DFT results

[DFT (r2SCAN)] monoclinic BaSrAg₂S₂Se [Cm]: lowest optical phonon at the zone centre (negative if imaginary) = 55.78 cm⁻¹, mean electronic relative permittivity = 6.108, long-wavelength refractive index (mean over directions) = 2.471
[rVV10] GeSc4STe6 [P-3m1]: lowest optical phonon at the zone centre (negative if imaginary) = 17.79 cm⁻¹
[DFT (LDA)] B2 RuAl, +1.5% biaxial (110) strain at constant perpendicular cell length: lowest optical phonon at the zone centre (negative if imaginary) = 296.5 cm⁻¹
[DFT (r2SCAN)] tetragonal Fe₂PtPd [P4/mmm], under biaxial strain of +0.8% in the (001) plane: lowest optical phonon at the zone centre (negative if imaginary) = 107.7 cm⁻¹
[HSE12] trigonal Ni₂AuSn₂ [P3m1]: lowest optical phonon at the zone centre (negative if imaginary) = 69.27 cm⁻¹
[DFT (PBEsol)] orthorhombic Li₂AgAuSnS₄ [I222]: lowest optical phonon at the zone centre (negative if imaginary) = -44.92 cm⁻¹
[PET-OMat-S+D3(BJ) (machine-learned potential)] trigonal LiAlS₂ [P3m1]: lowest optical phonon at the zone centre (negative if imaginary) = 150.5 cm⁻¹
[hybrid DFT (HSE06)] orthorhombic Sr₂MgSb₂ [Cmc2₁], uniaxial strain ∥ [001]: -0.8%: lowest optical phonon at the zone centre (negative if imaginary) = 60.37 cm⁻¹